Simulation summary

V₈MoWAl₂ (space group #139)
functional: PET-OMat-S (machine-learned potential)
polycrystalline transverse sound velocity: 2.727 km/s
Debye temperature from elastic constants: 377.5 K

RbCl (space group #160)
functional: DFT (PBEsol)
polycrystalline transverse sound velocity: 1.640 km/s
Debye temperature from elastic constants: 166.7 K
experiment: RbCl (Fm-3m): Debye temperature 165 K (calorimetric, limit T to 0 K); RbCl (rock salt, Fm-3m): transverse speed of sound 1.65 km/s (300 K, Hill average of single-crystal elastic constants, resonance)

ScAl₄Sb₃P₂ (space group #1)
functional: PET-OMat-S (machine-learned potential)
polycrystalline transverse sound velocity: 2.454 km/s
Debye temperature from elastic constants: 273.0 K

Zr2SiGeO8 (space group I-4m2)
functional: r2SCAN meta-GGA
polycrystalline transverse sound velocity: 4.430 km/s
Debye temperature from elastic constants: 655.1 K

Al₇As₆Sb (space group #160)
functional: DFT (PBEsol)
polycrystalline transverse sound velocity: 3.139 km/s
Debye temperature from elastic constants: 362.1 K

Co2Ir2Ni (space group Cm)
functional: PET-OMat-S (machine-learned potential)
polycrystalline transverse sound velocity: 2.852 km/s
Debye temperature from elastic constants: 407.9 K

NaKTl₂Br₄ (space group #65)
functional: MACE-MPA-0 (machine-learned potential)
polycrystalline transverse sound velocity: 1.224 km/s
Debye temperature from elastic constants: 123.4 K

SrSiF (space group #166)
functional: SOGGA11
remark: doubtful: it relaxed to a cell whose proportions differ from the given one's by over 8%
polycrystalline transverse sound velocity: 2.689 km/s
Debye temperature from elastic constants: 309.4 K

YAgS₂ (space group #5)
functional: DFT (PBEsol)
polycrystalline transverse sound velocity: 2.312 km/s
Debye temperature from elastic constants: 279.2 K

Ag₄Au₂TaNbSe₄S₄ (space group #25)
functional: PET-MAD-S 1.6 (machine-learned potential)
polycrystalline transverse sound velocity: 1.532 km/s
Debye temperature from elastic constants: 166.8 K

Mg6S5Se (space group C2/m)
functional: DFT (PBEsol)
polycrystalline transverse sound velocity: 4.199 km/s
Debye temperature from elastic constants: 529.0 K

Ce₂FeCo₃P₄ (space group #21)
functional: MACE-MPA-0 (machine-learned potential)
polycrystalline transverse sound velocity: 2.979 km/s
Debye temperature from elastic constants: 406.4 K

InAl₂P₂As (space group #119)
functional: DFT (PBEsol)
polycrystalline transverse sound velocity: 3.231 km/s
Debye temperature from elastic constants: 377.9 K

Cd₂Zn₄Se₄STe (space group #1)
functional: DFT (PBEsol)
polycrystalline transverse sound velocity: 2.033 km/s
Debye temperature from elastic constants: 233.8 K

Co₂Ni₃Ag (space group #123)
functional: DFT (PBEsol)
polycrystalline transverse sound velocity: 2.984 km/s
Debye temperature from elastic constants: 440.5 K

BAl2N3 (space group Cmc21)
functional: DFT (PBEsol)
polycrystalline transverse sound velocity: 6.772 km/s
Debye temperature from elastic constants: 1086 K

LuInC3N6 (space group R3c)
functional: PET-MAD-S 1.6 (machine-learned potential)
polycrystalline transverse sound velocity: 2.545 km/s
Debye temperature from elastic constants: 347.1 K

BeZnCd₄Se₆ (space group #8)
functional: DFT (PBEsol)
polycrystalline transverse sound velocity: 1.920 km/s
Debye temperature from elastic constants: 220.1 K

Mn₅FeAl₃ (space group #42)
functional: PET-OMat-S (machine-learned potential)
polycrystalline transverse sound velocity: 4.324 km/s
Debye temperature from elastic constants: 631.5 K

TiVGaAl (space group Pmmm)
functional: DFT (PBEsol)
polycrystalline transverse sound velocity: 3.485 km/s
Debye temperature from elastic constants: 475.1 K

AuAg2 (space group Immm)
functional: DFT (PBEsol)
polycrystalline transverse sound velocity: 1.609 km/s
Debye temperature from elastic constants: 211.6 K

Rb2NbSeBrCl4 (space group I4mm)
functional: DFT (PBEsol)
polycrystalline transverse sound velocity: 1.343 km/s
Debye temperature from elastic constants: 144.8 K

ordered AlSb₀.₂₅As₀.₇₅ (space group #221)
functional: DFT (PBEsol)
polycrystalline transverse sound velocity: 1.983 km/s
Debye temperature from elastic constants: 248.3 K

CsLiCuAgBr₄ (space group #5)
functional: PBE0
polycrystalline transverse sound velocity: 0.893 km/s
Debye temperature from elastic constants: 91.81 K

SnPb₃Ge₄Si₄ (space group #1)
functional: MACE-MPA-0 (machine-learned potential)
polycrystalline transverse sound velocity: 1.705 km/s
Debye temperature from elastic constants: 190.1 K

Y2Zr2ZnCd3 (space group I4mm)
functional: PET-MAD-S 1.6 (machine-learned potential)
polycrystalline transverse sound velocity: 1.662 km/s
Debye temperature from elastic constants: 196.7 K

NbTaV (space group #74)
functional: SevenNet-0 (machine-learned potential)
polycrystalline transverse sound velocity: 1.747 km/s
Debye temperature from elastic constants: 229.0 K

Ag₃Al₂GaSe₆ (space group #5)
functional: DFT-LDA
polycrystalline transverse sound velocity: 1.909 km/s
Debye temperature from elastic constants: 223.2 K

Cd2Si2P3As (space group C2)
functional: HSE06 hybrid DFT
polycrystalline transverse sound velocity: 3.119 km/s
Debye temperature from elastic constants: 369.7 K

Mg₂Ge₂As₃P (space group #5)
functional: PET-OMAD-S (machine-learned potential)
polycrystalline transverse sound velocity: 2.563 km/s
Debye temperature from elastic constants: 296.1 K

Sc₄CuRuAg₄ (space group #65)
functional: DFT (PBEsol)
polycrystalline transverse sound velocity: 2.275 km/s
Debye temperature from elastic constants: 294.3 K

BeCd₂STe₂ (space group #8)
functional: DFT (PBEsol)
polycrystalline transverse sound velocity: 1.976 km/s
Debye temperature from elastic constants: 221.2 K